DFT results

According to r2SCAN, MgBe2Sc2Ti2O10 [P2_1/c] has a heat of formation of -3.4 eV per atom. At the vdW-DF-cx level, CaLaGa4 [P6/mmm] shows a heat of formation of -0.6 eV per atom. At the r2SCAN level, Sr4TiNb3O12 [Im-3m] shows a heat of formation of -3.2 eV per atom. At the r2SCAN+rVV10 level, NiGeS [Pca2_1] shows a heat of formation of -0.4 eV per atom. According to r2SCAN, NaInSn2Sb4 [I-4] has a heat of formation of -0.1 eV per atom. At the r2SCAN level, Ti2TaN3 [P6_3/mmc] shows a heat of formation of -1.7 eV per atom. At the r2SCAN level, LaYSbS [R3m] shows a heat of formation of -1.9 eV per atom. At the r2SCANh level, Na2LiSrCa2Mg3Sb2PTe3 [Cm] shows a heat of formation of -1.2 eV per atom. According to r2SCAN, BaOs2Si2 [Pnma] has a heat of formation of -0.2 eV per atom. According to r2SCAN+rVV10, Ba2ErTaO6 [I4/m] has a heat of formation of -3.6 eV per atom. At the r2SCAN level, Ba6PdTi2O11 [Immm] shows a heat of formation of -2.9 eV per atom. At the r2SCAN level, Rb4Zn6Ga4SnBi8Sb4 [I-42m] shows a heat of formation of -0.2 eV per atom. According to r2SCAN, KNaV2W2O12 [Pc] has a heat of formation of -2.4 eV per atom. At the r2SCAN level, NbTcGa2Al8 [P312] shows a heat of formation of -0.3 eV per atom. At the r2SCAN level, Fe3Sn [Pm-3m] shows a heat of formation of 0.1 eV per atom. At the r2SCAN+rVV10 level, ScAl3C3 [P63/mmc] shows a heat of formation of -0.5 eV per atom.